Calculated properties

When the aqueous cleavage of the Si-N bond of Si(OSiH3)2(NH2)-NHSiH3 (a cluster model of silicon oxynitride) by HF with H3O⁺ (3 further explicit waters, etchant at 1 mol/L, its parts already together, associative path) is calculated with PBE0-D3(BJ)/SMD//B3LYP-D4 (remark: this method missed its lab check; probably overstates the barrier, as another protonated group would leave first; another path, with a much lower barrier, may be taken instead; ωB97M-V's Si-N barriers are far below those from measured etch rates), the Δ‡G at 25 °C (greatest increase from the reactants or any preceding local minimum) is 31.6 kJ/mol and the log10 of the Eyring rate constant per bond (s⁻¹) at 25 °C and 1 M preassociated etchant is 7.3.
When an O vacancy with added 2 F near the interface of amorphous Al2O3 on amorphous InGaZnO4 (2.0 Å into the amorphous Al2O3 from interface 1) is calculated with HISS (remark: one site in one model; a lower structure may be missing; not checked against measurements), the binding energy of 2 F relative to free atoms (positive = bound), with the Fermi level at the valence band maximum of amorphous InGaZnO4 is 3.56 eV, the total binding energy with respect to 2 isolated F atoms (positive = stable), Fermi level at the middle of the a-InGaZnO4 band gap is 7.11 eV and the total energy gain from adding 2 free F atoms, with the Fermi level at the bottom of the conduction band of amorphous InGaZnO4 is 10.67 eV.
When Al/Rh-terminated RhAl(110) with adsorbed AlCl3 is calculated with RPBE//rev-vdW-DF2 (remark: the same calculation in rev-vdW-DF2 missed its lab check on binding energies), the ΔG of adsorption at 200 °C and a pressure of 10 Pa, harmonic adsorbate model is 0.30 eV, the ΔG of adsorption at 300 °C and a pressure of 10 Pa, harmonic adsorbate model is 0.55 eV and the ΔG of adsorption at 400 °C and a pressure of 10 Pa, harmonic adsorbate model is 0.80 eV.
We ran r2SCAN+rVV10//rev-vdW-DF2 on SiBr3Cl on Si-terminated h-MoSi2(10-11) (remark: the same calculation in rev-vdW-DF2 missed its lab check) and found that its adsorption energy (negative values indicate binding) is -0.54 eV and its ΔE_form (ref. HCl(g), SiH4(g), HBr(g), H2(g)) is -3.71 eV.
When an O vacancy (charge +1; the missing O was bonded to 2 Ga and 1 Zn; nearest metals Ga at 1.4 Å, Ga at 1.8 Å, Zn at 2.6 Å, Ga at 3.5 Å and Zn at 3.6 Å) in amorphous Ga-Zn oxide (Ga:Zn = 2:1) is calculated with HSE06 on r2SCAN geometries (remark: not checked against measurements; a learned potential made the glass; this form is never the stable one in HSE06), the square root of the second central moment of the full EPR spectrum due to In, Ga and H hyperfine interactions is 53.2 mT, the overall ESR hyperfine broadening from In, Ga and H nuclei (standard deviation σ, single dominant nucleus excluded) is 36.5 mT and the spin participation number divided by the number of atoms in the cell (N ≈ 170) is 0.044.
We ran r2SCAN+rVV10//rev-vdW-DF2 on the reaction SiIN(C(CH3)(NCH(CH3)2))(CH(CH3)2)* → SiN(C(CH3)(NCH(CH3)2))(CH(CH3)2)* + I* on Ni/Si-terminated NiSi(111) (remark: the same calculation in rev-vdW-DF2 missed its lab check; the surface itself rearranges; the saddle has no imaginary mode on a rigid slab) and found that its activation barrier relative to the adsorbed reactant is 0.21 eV.
We ran ωB97M-V/SMD//B3LYP-D4 on the second transition state in the aqueous cleavage of the Ge-O bond of GeF3-OGe(OH)3 (a cluster model of GeO2) by H2O2 (keeping its O-O bond) (3 further explicit waters, etchant at 1 mol/L, associative path; at this point: H transfer) and found that its Ge–O(leaving group) Wiberg bond index is 0.76, its IAO charge on the central Ge atom is 1.89 e and its IAO atomic charge on the departing O atom is -0.93 e.
When the reaction BC* → B* + C* on Al-terminated γ-TiAl(110) is calculated with optB88-vdW//rev-vdW-DF2 (remark: the same calculation in rev-vdW-DF2 missed its lab check), the activation barrier relative to the adsorbed reactant is 1.22 eV.
When an O atom (bonded to 4 In; 3.49 Å from the defect) at an O vacancy (charge 0; the missing O was bonded to 3 In; nearest metals In at 1.5 Å, In at 1.9 Å, In at 2.6 Å, In at 3.0 Å and In at 3.5 Å) in a-In–Ga–Zn–O with cation ratio In:Ga:Zn = 10:1:1 is calculated with DFT-r2SCAN (remark: not checked against measurements; a learned potential made the glass; with the core hole its sign may differ), the O 1s binding energy shift without final-state effects, relative to the O average in the defect-free film is -0.05 eV and the initial-state O 1s core-level binding energy shift relative to the same atom in the defect-free structure is 0.17 eV.
When a Mo atom (bonded to 4 N, and to 3 Ru of the surface) of intact adsorbed Mo(NMe2)4 on clean (0001) surface of ruthenium (θ = 0.99 nm⁻²) is calculated with PBEsol ΔSCF on r2SCAN+rVV10 geometries (remark: its lab check passed, but had no case like this; its calibration, in a metal, may not carry over; less sure for a transition metal in a compound), the E_B(Mo 3d5/2) (E_F = 0, calibrated to one experimental line) is 228.70 eV.
When an isolated neutral Na–In atom pair (spin treatment: unrestricted, state: lowest found) is calculated with scalar-relativistic r2SCAN, the spin-squared expectation value ⟨S²⟩ at 0.5 Å is 0.00, the spin-squared expectation value ⟨S²⟩ at 0.6 Å is 0.00, the spin-squared expectation value ⟨S²⟩ at 0.7 Å is 0.00, the spin-squared expectation value ⟨S²⟩ at 0.8 Å is 0.00, the spin-squared expectation value ⟨S²⟩ at 0.9 Å is 6.00 and the spin-squared expectation value ⟨S²⟩ at 1 Å is 2.06.
We ran r2SCAN+rVV10 on paired Sc_Al and O_N substituents at the 180° DW on (10-10) in wz-AlN ((10-10) IDB*, defect charge q = +1, sites (0.333, 0.667, 0) and (-0.333, 0.333, 0) referred to the non-polar parent structure, wall area per defect 185 Å²) and found that its min. Sc bond length (most stable DW site) is 2.00 Å, its Sc Bader charge at the energetically favored wall site is 1.91 e, its min. O bond length (most stable DW site) is 1.88 Å, its O Bader charge at the energetically favored wall site is -1.72 e, its minimum Sc bond length in the lower-energy domain is 2.01 Å and its Bader atomic charge of Sc in the domain where it is most stable is 1.90 e.
We ran PBE0-D3(BJ) on gaseous SbMe2(NiPr2) and found that its Sb-L bond length (L bound through C) is 2.159 Å, its Sb-L bond length (L bound through N) is 2.028 Å, its intrinsic atomic orbital charge on the central Sb is 0.86 e and its q(Sb) of the central atom from Bader analysis is 1.28 e.
We ran r2SCAN-D4//ωB97X-D3(BJ) on the gas-phase dissociative electron attachment e⁻ + W(O)H → WO + H⁻ (remark: not checked against measurements; a ground state's spin is unsure) and found that its E_th (thermochemical, 0 K) is 2.41 eV.
We ran DFT-r2SCAN on a Zn atom (bonded to 4 O; 3.86 Å from the defect) at interstitial H (charge -1; as a hydroxyl; nearest metals Zn at 2.6 Å, In at 2.6 Å, In at 2.7 Å, Ga at 3.0 Å and Ga at 3.1 Å) in a-In–Ga–Zn–O with cation ratio In:Ga:Zn = 1:3:2 (remark: such values missed their lab check; a learned potential made the glass; metals trap two of the electrons, and in HSE06 such forms are almost never as stable as charge +1; the sign means little, as η is near 1) and found that its QCC C_Q for Zn-67 is 9.6 MHz and its EFG asymmetry parameter η is 0.97.
When a C atom (in CO; bonded to O, and to Si of the surface) of reacted Mo(CO)6 (split into C5MoO5 (on Si) and CO (on Si)) on bare Si(100), with buckled dimers (p(2×2)) (coverage 0.85 per nm²) is calculated with r2SCAN ΔSCF on r2SCAN+rVV10 geometries (remark: not checked against measurements; other products may be lower; less sure, as electrons probably drifted into a level that the hole pulls down), the core-level C 1s binding-energy shift (relative to C bonded to O and Mo in gaseous hexacarbonylmolybdenum) is -1.65 eV and the final-state (screening) part of the C 1s shift (relative to C bonded to O and Mo in gaseous hexacarbonylmolybdenum) is -2.97 eV.
When B_Si at the (110) APB in cubic SiC (No. 216) (after shear displacement parallel to the boundary plane, starting from the ideal structure, defect charge q = -1) is calculated with HSE06 on r2SCAN geometries (remark: not checked against measurements; the reference site may not be converged), the ΔE_seg (site adjacent to the fault plane, nearest position, negative = segregation favored) is -0.649 eV.
We ran ωB97X-V on the gas-phase ligand exchange Ru(Me-amd)2(CO)2 + Si2H6 → RuH(Me-amd)(CO)2 + CH3NC(CH3)N(CH3)SiH2SiH3 (Me-amd: N,N'-dimethylacetamidinate) and found that its new Ru–H bond length in the first product is 1.54 Å, its MBO of the newly formed Ru–H bond in product 1 is 0.95 and its q_Hirshfeld(Ru) in product 1 is 0.34 e.
When the electron-attachment-induced fragmentation of vapor-phase CH2F2 into CHF2⁻ and neutral H is calculated with CCSD(T)//ωB97X-D3(BJ) (remark: not checked against measurements), the E_th (thermochemical, 0 K) is 3.61 eV.
When an O atom (bonded to 1 In and 3 Zn; 2.65 Å from the defect) at an O vacancy holding one H (charge +1; as H on metal; the missing O was bonded to 2 In and 2 Zn; nearest metals Zn at 2.2 Å, In at 2.2 Å, Zn at 2.6 Å, Zn at 2.6 Å and In at 2.7 Å) in a-In–Ga–Zn–O with cation ratio In:Ga:Zn = 5:1:6 is calculated with DFT-r2SCAN (remark: not checked against measurements; a learned potential made the glass; without the cell's charged background, about 0.2 eV higher per unit of positive charge; with the core hole its sign may differ), the O 1s binding energy shift without final-state effects, relative to the O average in the defect-free film is 0.38 eV and the initial-state O 1s core-level binding energy shift relative to the same atom in the defect-free structure is 0.25 eV.
When the gas-phase dissociative electron attachment e⁻ + WOCl4(OH2) → WOCl3(OH2)⁻ + Cl is calculated with B2GP-PLYP-D3(BJ)//ωB97X-D3(BJ) (remark: not checked against measurements; a ground state's spin is unsure), the E_th (thermochemical, 0 K) is 1.00 eV.
We ran RPBE//rev-vdW-DF2 on the reaction AlH(Me-amd)* → Al(Me-amd)* + H* on Co(0001) (Me-amd: N,N'-dimethylacetamidinate) and found that its activation barrier relative to the adsorbed reactant is 1.09 eV.
When a 3-layer stack of MoS2 in AbA BcB AbA stacking (sites lettered from the bottom, anions in capitals, in an applied vertical field D/ε0, positive upward, atoms held fixed, steps are vacuum above minus below, without the applied field's own drop) is calculated with HSE06 on r2SCAN+rVV10 geometries (remark: not checked against measurements), the electrostatic potential jump at a displacement field of -2 V/nm is -3041.3 mV, the electrostatic potential jump at a displacement field of 0 V/nm is 0.0 mV and the electrostatic potential jump at a displacement field of 2 V/nm is 3041.3 mV.
When a substitutional Li impurity at the Zn site (Li_{Zn}) in monoclinic InGaZnO4 (No. 10) (Ga and Zn ordered in rows, charge +1, spin 1, about C1 symmetry, nucleus: Ga with 5 O at 1.85 to 2.10 Å, 1.98 Å from the atom with the most spin, mean of 2 alike) is calculated with DFT-HSE06, the e²qQ/h for ⁶⁹Ga is 22.7 MHz, the EFG asymmetry parameter η is 0.57, the integrated spin magnetization in the atom's Voronoi volume is -0.010 electrons, the s contribution to the site's PAW-sphere spin magnetisation is -0.004 electrons, the p contribution to the site's PAW-sphere spin magnetisation is -0.009 electrons and the d contribution to the site's PAW-sphere spin magnetisation is -0.001 electrons.
When the reaction O-H* + Ru(EtCp)(NC4H4) → O-Ru(EtCp)* + pyrrole (Ru(EtCp)(NC4H4) = (ethylcyclopentadienyl)(pyrrolyl)ruthenium) on hydroxylated monoclinic ZrO2 (-111) surface with a bridging OH density of 4.5 nm⁻² (10 Pa gas pressure, 1.33 nm² cell) is calculated with transition-state theory on r2SCAN+rVV10 (remark: this method missed its lab check on sticking probabilities; a higher saddle may lie on the way; a lower path may exist), the Arrhenius activation energy at 250 °C, relative to the adsorbed state is 1.48 eV, the log₁₀ of the Arrhenius prefactor for the surface reaction starting from the adsorbed state, in s⁻¹, at 250 °C is 14.1, the common logarithm of the forward reaction rate coefficient (per second, from the adsorbed state) at 250 °C is -0.2, the lg(k_rev/s⁻¹), T = 250 °C is 4.4 and the log10 of the reactive sticking probability at 250 °C is -4.0.
We ran LAK on r2SCAN geometries on a Zn atom (neighbours O at 1.94, 1.95 and 1.99 Å; nearest metal Zn at 2.85 Å; 1.87 Å from the defect) at an O vacancy (charge +1; the missing O was bonded to 1 In, 1 Ga and 2 Zn; nearest metals Zn at 1.9 Å, Zn at 1.9 Å, In at 2.2 Å, Ga at 2.9 Å and Ga at 3.6 Å) in a-In–Ga–Zn–O with cation ratio In:Ga:Zn = 1:1:2 (remark: not checked against measurements; a learned potential made the glass; it may ionize in a larger cell; the isotropic part lacks core polarization; this form is never the stable one in HSE06) and found that its isotropic HFCC of ⁶⁷Zn is 169 MHz, its principal value of A(⁶⁷Zn) with the smallest magnitude is 160 MHz, its intermediate-magnitude principal value of the ⁶⁷Zn hyperfine tensor is 161 MHz and its ⁶⁷Zn hyperfine principal value (largest in magnitude) is 187 MHz.
When gaseous sextet CoH(SiH3)Cl2 is calculated with ωB97X-D3(BJ) (remark: a species has a lower, rearranged form; a species is a high-lying sextet, not what would really form), the permanent dipole moment is 2.36 D.
When trisilylamine adsorbed on θ-TaN(0001), with a full layer of NH in the places of the next N (associative (non-dissociative) adsorption at 1.12 nm⁻²) is calculated with vdW-DF2 (remark: not checked against measurements; an idealized termination), the E_ads (negative for stable adsorption) is -0.50 eV.
When Ce-doped m-HfO2 (P21/c, 6.25% of cation sites) with layer-by-layer dopant filling of adjacent cation planes normal to the polar phase's c axis (Hf30Ce2O64 supercell, zero stress) is calculated with HSE06 on r2SCAN+rVV10 geometries (remark: not checked against measurements), the computed band gap (counting any defect levels) is 4.0 eV.
When the monoanion [Ru(C3H2O4)2(H2O)2]⁻ in water solution (octahedral, doublet, ligand bound by 4 carboxyl O; ligand, in any protonation state: malonate) is calculated with ωB97M-V/SMD//B3LYP-D4 with no outer waters, the HOMO energy level (E_HOMO) is -9.010 eV, the LUMO level (possibly a diffuse orbital) is -0.714 eV, the continuum solvation energy is -356.8 kJ/mol and the molecular dipole moment referenced to the center of mass is 14.82 D.
We ran DFT (LDA) on tetragonal (P42/nmc) HfO2 with Mn on 6.25% of the cation sites and compensating vacancies on 3.12% of the O sites (stress-free, one quasi-random Hf30Mn2O62 cell) (remark: not checked against measurements; the tetragonal cell is distorted, and is tetragonal only on average) and found that its shortest edge length of the pseudo-cubic unit cell is 5.022 Å, its intermediate-length cell edge in the pseudocubic setting is 5.036 Å and its largest pseudocubic lattice parameter is 5.067 Å.
When an interstitial Ar atom (Ar_{i}) in cubic CoSi2 (No. 225) is calculated with RPBE (remark: not checked against measurements; a host atom left its site as it relaxed; may depend on the cell's size), the E_f − E_f,min for Ar sites, Co-rich limit bounded by zero native defect formation energy is 2.91 eV, the E_f − E_f,min for Ar sites, Si-rich limit bounded by zero native defect formation energy is 3.79 eV and the ΔE_f relative to the most stable Ar site (midpoint chemical potentials) is 3.34 eV.